We ran PBEsol+U+SOC on P on the Zn site (4-fold site) in tetragonal zinc orthotitanate (1 in every 8 substituted) and found that its total spin moment m$_{s}$ of the cell is 1.001 μB, its max. atomic spin moment m$_{s}$ is 0.439 μB and its maximum absolute m$_{orb}$ over all atomic sites is 0.011 μB.
When the La-Co-Sn compound La$_{6}$CoSn$_{2}$ (P$\bar{6}$2m) is calculated with PBEsol, the elastic stiffness coefficient c$_{33}$ is 63.60 GPa, the elastic stiffness coefficient c$_{44}$ is 19.89 GPa, the ν (Hill average) is 0.344, the longitudinal wave speed c$_{L}$ in a polycrystal is 3.201 km s⁻¹, the S-wave velocity of the polycrystalline material is 1.563 km s⁻¹ and the Debye temperature from elastic constants is 170.1 K.
When Mg on the Cd site (site 4 of 6) in Cd$_{6}$HgSe$_{7}$ (cadmium mercury selenide) (R3m) (1 in every 18 substituted) is calculated with vdW-DF2, the calculated energy gap between occupied and unoccupied states is 0.000 eV.
When Nb on the Hf site (site 5 of 5) in ordered HfSe$_{1.4}$Te$_{0.6}$ (P3m1) (1 in every 15 substituted) is calculated with rVV10, the ΔE$_{sub}$ is 1.6 eV.